Simulation summary

At the PBEsol on HSE06 geometries level, osmium on the gallium site in beta-gallium oxide (charge +1, spin 1, on the Ga site with 6 O at a mean 2.00 Å, about Cs symmetry, nucleus: Ga with 4 O at 1.82 to 1.88 Å, 3.38 Å from the atom with the most spin, mean of 2 alike) (remark: the isotropic part lacks core polarization) shows an A_iso(⁶⁹Ga) of 26.0 MHz and a b(⁶⁹Ga) (axial hf term, A∥ = a + 2b) of 1.96 MHz. At the DD-PBE0 on HSE06 geometries level, Fe on Ga's site next to Ge on Ga's site in wurtzite GaN [P63mc] (charge +1, spin 5/2, about Cs symmetry, nucleus: Ga with 4 N at 1.94 to 1.95 Å, 3.18 Å from the atom with the most spin, mean of 2 alike) (remark: the isotropic part lacks core polarization) shows an A_iso(⁶⁹Ga) of 6.03 MHz and a b(⁶⁹Ga) (axial hf term, A∥ = a + 2b) of 1.05 MHz.